Calculated properties

cubic Zr2MnRh in Fm-3m by r2SCAN -> L* 78, colour parameter a* 4, yellowness (b*) 8, chroma (C*ab) 9
sillenite bismuth silicon oxide by r2SCAN -> bulk modulus divided by modulus of rigidity 1.83, speed of sound (longitudinal) 3.25 km/s, shear-wave speed cs 1.83 km/s, mean acoustic wave velocity 2.03 km/s, T_Debye 238 K, κL,min 0.59 W/(m K); vs expt.: longitudinal speed of sound = 3.83 km/s (298 K)
tetragonal Ru2CrGa in P4/mmm by r2SCAN -> ħω_p 2.81 eV, square root of the mean-square Fermi velocity 3.19 ×10⁵ m/s, ρ·λ 24.6 ×10⁻¹⁶ Ω m², plasma frequency along the direction where it is lowest 0.94 eV, maximum Drude plasma frequency 3.38 eV, electrical resistivity times electron mean free path (ρ·λ) for transport along the best axis 17.3 ×10⁻¹⁶ Ω m²
orthorhombic Sr2LaTa3O11 in Immm by r2SCAN -> electron occupation of the 5d subshell per lanthanum atom 1.0, La 5d-band center vs. VBM (occupied states) -2.77 eV, electron occupation of the 4f subshell per lanthanum atom 0.2, La 4f-band center vs. VBM (occupied states) -1.63 eV, electron occupation of the 5d subshell per tantalum atom 2.3, Ta 5d-band center vs. VBM (occupied states) -3.60 eV